Within HSE06, the (101) surface of Ti2TaNi2Al5 [P4/mbm] (5.3 Å film) is found to have a D(E) averaged from about 0.2 eV below to about 0.2 eV above E_F of 0.409 states/eV per atom.

Within r²SCAN, the AuAg2S2 (101) surface [#139] (7.2 Å thin film) is found to have a D(E) averaged from about 0.2 eV below to about 0.2 eV above E_F of 0.500 states/eV per atom.

the Mg2Hf2Ti (110) surface [#139] (4.2 Å thin film) was studied in HSE06, where its D(E) averaged from about 0.2 eV below to about 0.2 eV above E_F equals 0.864 states/eV per atom.

Ru2CoNi [P-6m2] was studied in LDA, where its D(E) averaged from about 0.2 eV below to about 0.2 eV above E_F equals 1.190 states/eV per atom, its mean Fermi speed equals 3.186 10⁵ m/s, its spin polarization around the Fermi energy equals 7.38 % and its largest atomic spin magnetic moment equals 0.731 Bohr magnetons.

the CuGeAsS (11-20) surface [#160] (5.7 Å thin film) was studied in PBEsol, where its D(E) averaged from about 0.2 eV below to about 0.2 eV above E_F equals 0.363 states/eV per atom.

Within PBEsol, the La2SbTe3 (100) surface [#129] (6.6 Å thin film) is found to have a D(E) averaged from about 0.2 eV below to about 0.2 eV above E_F of 0.630 states/eV per atom.

Within HSE06, the BaAgF6 (010) surface [#12] (7.7 Å thin film) is found to have a D(E) averaged from about 0.2 eV below to about 0.2 eV above E_F of 0.270 states/eV per atom.

A two-dimensional structure of BiSb2Te4 [#166] (thickness 1 layer) was studied in rVV10 (remark: doubtful), where its D(E) averaged from about 0.2 eV below to about 0.2 eV above E_F equals 0.517 states/eV per atom.

rhombohedral DyOF was studied in PBEsol, where its D(E) averaged from about 0.2 eV below to about 0.2 eV above E_F equals 2.409 states/eV per atom, its spin polarization around the Fermi energy equals -100 % and its largest atomic spin magnetic moment equals 4.841 Bohr magnetons.

Mn2Fe3Pd3Ni2 [P4mm] was studied in PBEsol (remark: not the ground state), where its D(E) averaged from about 0.2 eV below to about 0.2 eV above E_F equals 0.815 states/eV per atom, its spin polarization around the Fermi energy equals -56.81 %, its Voigt–Reuss–Hill shear modulus equals 76.16 GPa, its aggregate Young's modulus Y (VRH) equals 200.3 GPa, its elastic stiffness coefficient c11 equals 295.5 GPa and its elastic stiffness coefficient c12 equals 76.09 GPa.

the Ti8Zn (110) surface [#139] (12.2 Å thin film) was studied in r²SCAN, where its D(E) averaged from about 0.2 eV below to about 0.2 eV above E_F equals 1.663 states/eV per atom.

Within PBEsol, a (110) film of HfPd2In (about 10 Å thick, with Mg for the outermost In) is found to have a D(E) averaged from about 0.2 eV below to about 0.2 eV above E_F of 0.596 states/eV per atom.

the HfZr2C3 (10-10) surface [#164] (11.4 Å thin film) was studied in PBEsol, where its D(E) averaged from about 0.2 eV below to about 0.2 eV above E_F equals 0.444 states/eV per atom.

Within PBEsol, the Ca4InSb (101) surface [#123] (17.2 Å thin film) is found to have a D(E) averaged from about 0.2 eV below to about 0.2 eV above E_F of 0.338 states/eV per atom.

CrAu8 [#139] was studied in r²SCAN, where its D(E) averaged from about 0.2 eV below to about 0.2 eV above E_F equals 0.299 states/eV per atom, its spin polarization around the Fermi energy equals -11.45 % and its largest atomic spin magnetic moment equals 3.983 Bohr magnetons.

The (110) surface of PtAu3 [Pmmm] (4.6 Å film) was studied in r²SCAN+SOC, where its D(E) averaged from about 0.2 eV below to about 0.2 eV above E_F equals 0.590 states/eV per atom.

Within LDA, the Pb8Te (001) surface [#139] (10.0 Å thin film) is found to have a D(E) averaged from about 0.2 eV below to about 0.2 eV above E_F of 0.490 states/eV per atom.

Within GAM, the (001) surface of TiVSi4 [C2/m] (21.2 Å film) is found to have a D(E) averaged from about 0.2 eV below to about 0.2 eV above E_F of 0.437 states/eV per atom.

Within r²SCAN, the MnRu5Ga4 (101) surface [#123] (11.7 Å thin film) (remark: doubtful) is found to have a D(E) averaged from about 0.2 eV below to about 0.2 eV above E_F of 0.643 states/eV per atom, a spin polarization around the Fermi energy of 20.44 % and a largest atomic spin magnetic moment of 3.768 Bohr magnetons.

Within PBEsol, the TiTaGe (001) surface [#139] (14.1 Å thin film) is found to have a D(E) averaged from about 0.2 eV below to about 0.2 eV above E_F of 0.713 states/eV per atom.

Within r²SCAN, the TaVN (11-20) surface [#156] (6.0 Å thin film) is found to have a D(E) averaged from about 0.2 eV below to about 0.2 eV above E_F of 0.810 states/eV per atom.

Within PBEsol, the (101) surface of Sc3RhNi2 [P4/mmm] (9.0 Å film) (remark: doubtful) is found to have a D(E) averaged from about 0.2 eV below to about 0.2 eV above E_F of 0.669 states/eV per atom.

Within HSE06, the TaNbCrFe (110) surface [#99] (6.5 Å thin film) is found to have a D(E) averaged from about 0.2 eV below to about 0.2 eV above E_F of 0.569 states/eV per atom, a spin polarization around the Fermi energy of -11.12 % and a largest atomic spin magnetic moment of 3.199 Bohr magnetons.

The (100) surface of MnNiP [P4/nmm] (8.4 Å film) was studied in r²SCAN+rVV10, where its D(E) averaged from about 0.2 eV below to about 0.2 eV above E_F equals 0.544 states/eV per atom, its spin polarization around the Fermi energy equals -8.15 % and its largest atomic spin magnetic moment equals 3.874 Bohr magnetons.

Within HSE06, the PtIn2 (101) surface [#140] (4.2 Å thin film) is found to have a D(E) averaged from about 0.2 eV below to about 0.2 eV above E_F of 0.545 states/eV per atom.

Within WC, the Y4Ag (101) surface [#139] (3.5 Å thin film) is found to have a D(E) averaged from about 0.2 eV below to about 0.2 eV above E_F of 2.203 states/eV per atom.

Within r²SCAN, the Hf4AlC2Te (11-20) surface [#187] (6.7 Å thin film) is found to have a D(E) averaged from about 0.2 eV below to about 0.2 eV above E_F of 0.562 states/eV per atom.

the TiPd2 (001) surface [#139] (8.6 Å thin film) was studied in HSE06, where its D(E) averaged from about 0.2 eV below to about 0.2 eV above E_F equals 0.638 states/eV per atom.

the Y4PtZn2Al (11-20) surface [#166] (12.4 Å thin film) was studied in BEEF-vdW, where its D(E) averaged from about 0.2 eV below to about 0.2 eV above E_F equals 0.713 states/eV per atom.

the SrLa2 (110) surface [#139] (5.3 Å thin film) was studied in AM05 (remark: doubtful), where its D(E) averaged from about 0.2 eV below to about 0.2 eV above E_F equals 1.836 states/eV per atom.

Within optPBE-vdW, HfVS2Se2 [#8] is found to have a D(E) averaged from about 0.2 eV below to about 0.2 eV above E_F of 0.463 states/eV per atom, a spin polarization around the Fermi energy of 83.58 % and a largest atomic spin magnetic moment of 1.163 Bohr magnetons.

Within SG4, the Sr2PdGa10 (101) surface [#139] (12.9 Å thin film) (remark: doubtful) is found to have a D(E) averaged from about 0.2 eV below to about 0.2 eV above E_F of 0.333 states/eV per atom.